DFT results

Crystal	Space group	System	Theory	Remark	Substitution energy [eV]
AlNbO4	Pbcn	Hg substituting for Al, 1 in 8	PET-OMat-S (machine-learned potential)	-	9.2
SnSb2Te4	-	Ga-for-Sn substitution (Ga_Sn) in a sheet, sublattice concentration 1/4	r2SCAN	doubtful: it includes the strain energy of another functional's geometry	0.5
ordered CdSe0.5Te0.5	#160	I-for-Te substitution (I_Te), -1.2% biaxial strain in the (0001) plane (cubic {111}), 1 in 7 substituted	PET-OMat-S (machine-learned potential)	-	0.0
GeSiN2O	Cc	Br substituting for O, 1 in 6	PBE	doubtful: it includes the strain energy of another functional's geometry	5.1